Computed values

At the B3LYP-D4/C-PCM level, the second transition state in the aqueous cleavage of the Ga-Sb bond of Ga(OH)2(H2O)-SbH2 (a cluster model of GaSb) by acid hydrolysis with H3O⁺ (3 further explicit waters, etchant at 1 mol/L, hydrolysis; at this point: Ga-O forms and Ga-Sb breaks) shows a Ga-Sb distance (bond to the leaving group) of 2.682 Å, a magnitude of the imaginary frequency of 72 cm-1, a Ga-O distance (forming bond) of 2.814 Å and an angle between the forming bond and the bond to the leaving group of 173 degrees.
At the B3LYP-D4/C-PCM level, the first intermediate of Ga–Sb bond scission in GaCl₂(H₂O)-SbH₂ (GaSb cluster model) by HF in water (3 further explicit waters, etchant at 1 mol/L, a path on which the metal first binds the new group; at this point: with the bond whole and a new group other than water on the metal) shows a Ga-Sb distance (bond to the leaving group) of 2.630 Å, a Ga-F distance (new bond) of 1.897 Å and an angle between the new bond and the bond to the leaving group of 111 degrees.
According to B3LYP-D4/C-PCM, the GaSb model cluster GaCl₂(H₂O)-SbH₂ at the first transition state of its gallium–antimony bond cleavage by HBr in aqueous medium (3 further explicit waters, etchant at 1 mol/L, its parts already together, a path on which the metal first binds the new group; at this point: Ga-Br forms and Ga-O breaks) has a Ga-Sb distance (bond to the leaving group) of 2.627 Å, a magnitude of the imaginary frequency of 39 cm-1, a Ga-Br distance (forming bond) of 3.068 Å and an angle between the forming bond and the bond to the leaving group of 83 degrees.
According to B3LYP-D4/C-PCM, the GaSb cluster model Ga(OH)₂(H₂O)-SbH₂ in the intermediate state of its Ga–Sb bond-breaking reaction with HBr in water (3 further explicit waters, etchant at 1 mol/L, its parts already together, direct path with no adduct; at this point: with the bond whole and no new group other than water on the metal) has a Ga-Sb distance (bond to the leaving group) of 2.668 Å.
According to B3LYP-D4/C-PCM, the intermediate in the aqueous cleavage of the Ga-Sb bond of GaCl2(H2O)-SbH2 (a cluster model of GaSb) by acid hydrolysis with H3O⁺ (3 further explicit waters, etchant at 1 mol/L, hydrolysis; at this point: with the bond whole and no new group other than water on the metal) has a Ga-Sb distance (bond to the leaving group) of 2.646 Å.
At the B3LYP-D4/C-PCM level, the first intermediate of Ga–Sb bond scission in Ga(OH)₂(H₂O)-SbH₂ (GaSb cluster model) by HCl in water (3 further explicit waters, etchant at 1 mol/L, its parts already together, a path on which the metal first binds the new group; at this point: with the bond whole and a new group other than water on the metal) shows a Ga-Sb distance (bond to the leaving group) of 2.624 Å, a Ga-Cl distance (new bond) of 2.261 Å and an angle between the new bond and the bond to the leaving group of 118 degrees.
At the B3LYP-D4/C-PCM level, the intermediate in the aqueous oxidation of the Ga-Sb bond of Ga(OH)2(H2O)-SbH2 (a cluster model of GaSb) by H2O2 (3 further explicit waters, etchant at 1 mol/L, multistep oxidation; at this point: with the bond whole and a new group other than water on the metal) shows a Ga-Sb distance (bond to the leaving group) of 2.620 Å.
According to B3LYP-D4/C-PCM, the first transition structure for hydrolytic scission of the Ga-Sb bond of Ga(OH)₂(H₂O)-SbH₂, a molecular model of GaSb, in water (3 further explicit waters, in pure water, hydrolysis; at this point: H transfer) has a Ga-Sb distance (bond to the leaving group) of 2.644 Å and a magnitude of the imaginary frequency of 921 cm-1.